First-principles data

r2SCAN gives Se_i^{0} in ordered PtSSe0.5Te0.5 (space group Pm) (24-atom cell) (remark: doubtful: the k-mesh, or the interpolation on it, may be too coarse) a near-Fermi-level density of states (DOS, window half-width ≈ 0.4 eV) of 0.246 states/eV per atom.
LDA predicts that TaNb3V2N6 (space group P3m1) has a near-Fermi-level density of states (DOS, window half-width ≈ 0.4 eV) of 0.184 states/eV per atom.
PBE gives intermetallic Fe5Co (space group Cmmm) a near-Fermi-level density of states (DOS, window half-width ≈ 0.4 eV) of 0.926 states/eV per atom, a spin polarization around the Fermi energy of 1.75 % and a highest spin magnetic moment among all atomic sites of 2.503 Bohr magnetons.
LDA gives Ta2NbVN4 (space group Cm) a near-Fermi-level density of states (DOS, window half-width ≈ 0.4 eV) of 0.128 states/eV per atom.
PBEsol gives V_Al^{0} (site 2 of 2) in D022 titanium trialuminide (space group I4/mmm) (36-atom cell) a near-Fermi-level density of states (DOS, window half-width ≈ 0.4 eV) of 0.540 states/eV per atom.
rev-vdW-DF2 gives a 2D sheet of HfSnS2Se2 (remark: doubtful) a near-Fermi-level density of states (DOS, window half-width ≈ 0.4 eV) of 0.175 states/eV per atom.
PBE gives Ca_Y in YHfC4 (yttrium hafnium carbide) (space group Pmmm) (25% Ca) a near-Fermi-level density of states (DOS, window half-width ≈ 0.4 eV) of 0.211 states/eV per atom.
PBEsol predicts that BaCu2PAs (space group I4mm) has a near-Fermi-level density of states (DOS, window half-width ≈ 0.4 eV) of 0.457 states/eV per atom.
PBEsol gives intermetallic TiNbAl6 (space group C2/m) a near-Fermi-level density of states (DOS, window half-width ≈ 0.4 eV) of 0.320 states/eV per atom.
PBE predicts that intermetallic Ir2Al9 (space group P21/c) has a near-Fermi-level density of states (DOS, window half-width ≈ 0.4 eV) of 0.225 states/eV per atom.
PBEsol gives V_B^{0} (site 1 of 2) in GaBSb2 (space group P3m1) (32-atom cell) a near-Fermi-level density of states (DOS, window half-width ≈ 0.4 eV) of 0.173 states/eV per atom.
LDA predicts that LiCrRu2 (space group Fm-3m) has a near-Fermi-level density of states (DOS, window half-width ≈ 0.4 eV) of 0.813 states/eV per atom.
PBE predicts that Pd_Pt^{0} in L11 PtPd (32-atom cell) (remark: doubtful) has a near-Fermi-level density of states (DOS, window half-width ≈ 0.4 eV) of 1.543 states/eV per atom.
PBE+D3(BJ) predicts that Sb_Te (site 3 of 6) in ordered Zr0.5Ti0.5Se0.5Te1.5 (space group Pm) (16.7% Sb) has a near-Fermi-level density of states (DOS, window half-width ≈ 0.4 eV) of 0.461 states/eV per atom.
WC predicts that Si4C3Sn (space group P3m1) has a near-Fermi-level density of states (DOS, window half-width ≈ 0.4 eV) of 0.135 states/eV per atom.
MS2 gives HfZrTi4V2Si8 (space group Cmmm) a near-Fermi-level density of states (DOS, window half-width ≈ 0.4 eV) of 0.540 states/eV per atom.
PBE gives S_Ge^{0} in ordered Hf0.5Zr0.5GeS (space group P4mm) (24-atom cell) a near-Fermi-level density of states (DOS, window half-width ≈ 0.4 eV) of 0.272 states/eV per atom.
PW91 gives K (space group Im-3m) a near-Fermi-level density of states (DOS, window half-width ≈ 0.4 eV) of 0.775 states/eV per atom.
PBE gives Mg_Ga (next to 1 As and 3 Sb) in Ga3AsSb2 (space group P3m1) (1 in 12) a near-Fermi-level density of states (DOS, window half-width ≈ 0.4 eV) of 0.141 states/eV per atom.
rev-vdW-DF2 gives Nb_Sn in TiSnS2Se2 (space group P2/m) (1 in 4) a near-Fermi-level density of states (DOS, window half-width ≈ 0.4 eV) of 0.329 states/eV per atom.
r2SCAN gives TiVC2 (titanium vanadium carbide) (space group R-3m) a near-Fermi-level density of states (DOS, window half-width ≈ 0.4 eV) of 0.383 states/eV per atom.
PBE gives ordered PtGe0.375Si0.625 (space group Pm) a near-Fermi-level density of states (DOS, window half-width ≈ 0.4 eV) of 0.279 states/eV per atom.
PBE gives Ga3AlN3As (space group P3m1) a near-Fermi-level density of states (DOS, window half-width ≈ 0.4 eV) of 0.143 states/eV per atom.
PBE gives Pd_Ni^{0} (next to 4 Ni and 8 Pd) in intermetallic Pd2Ni3 (space group I4/mmm) (25-atom cell) a near-Fermi-level density of states (DOS, window half-width ≈ 0.4 eV) of 1.486 states/eV per atom, a spin polarization around the Fermi energy of -60.23 %, a total spin magnetic moment of the cell of 12.89 Bohr magnetons and a highest spin magnetic moment among all atomic sites of 0.777 Bohr magnetons.